DFT results

- ZnInAsS in R3m: r2SCAN CBM effective mass 0.09 m0